Simulation summary

Q: What does r2SCAN give for Te substituting for Sb (8-fold site) in BaCaZnSb2 (space group Cmc21) (1 in 12)?
A: The cell length a is 4.688 angstrom, the unit-cell edge length b is 18.32 angstrom, the lattice parameter c is 7.393 angstrom, the mean dopant-site bond length (CN = 8) is 3.312 angstrom and the change in cell volume per atom is 0.259 %.

Task: estimate the HSE03 result for the (11-20) face of rhombohedral Ru2PtNiAl4 (space group R-3m) (10.5 Å film) (remark: doubtful).
Answer: DOS near EF (about ±0.2 eV) 0.281 states/eV per atom

Q: What does DD-r²SCANH give for a neutral Te vacancy (next to 3 Ba, 2 Ca and 1 Sn) in Ba2CaSnTe4 (space group P2/m) (32-atom cell) (remark: doubtful)?
A: The calculated widest DOS gap near the Fermi level EF is 1.134 eV.

Q: What does PBEsol give for Cu_Pd (11-fold site) in monoclinic Ca2Pd6Ga (space group C2/m) (1 in 24)?
A: The DOS near EF (about ±0.4 eV) is 0.390 states/eV per atom.